First-principles data

Q: What does HISS give for an O vacancy near the interface of SiO2 on the polar faces of Al0.25Ga0.75N (1.0 Å into the amorphous SiO2 from interface 1, the metal face, (0001), of Al0.25Ga0.75N against SiO2) (remark: one site in one model; includes a wider rearrangement of the stack; the same calculation in HSE06 missed its lab check)?
A: The Fermi level position above the Al0.25Ga0.75N VBM where the stable charge state changes between +2 and 0 is 2.74 eV.

Q: What does r2SCAN+rVV10 with HSE06 band edges give for Ta(Cd) in zinc-blende cadmium telluride [F-43m] (remark: spin-orbit coupling matters here, and is left out; less sure for a partly filled d or f shell)?
A: The (+/2+) charge transition level above the VBM is 0.46 eV and the (+/2+) charge transition level below the CBM is 1.11 eV.

Q: What does r2SCAN with HSE06 band edges give for Fe(i) in orthorhombic Si2CN4 (silicon carbodiimide nitride) [Aea2] (remark: a lower state may be missing; less sure for a partly filled d or f shell; the host's gap may be too narrow)?
A: The (+/2+) charge transition level above the VBM is 1.88 eV, the (+/2+) charge transition level below the CBM is 3.89 eV, the (0/+) charge transition level above the VBM is 3.04 eV, the (0/+) charge transition level below the CBM is 2.74 eV, the (-/0) charge transition level above the VBM is 3.62 eV and the (-/0) charge transition level below the CBM is 2.15 eV.

Q: What does DFT-r2SCAN give for vacancy-mediated migration of silicon in hexagonal HfB2 (hafnium diboride) [P6/mmm] (on Hf's site, paired with a vacancy of Hf) (remark: not checked against measurements; activation energies built on it missed their lab check)?
A: The in-plane migration barrier, (001) plane is 4.86 eV, the E_m (3D), upper bound is 8.58 eV and the energy of the highest solute–vacancy exchange transition state above the lowest-energy solute–vacancy pair is 4.86 eV.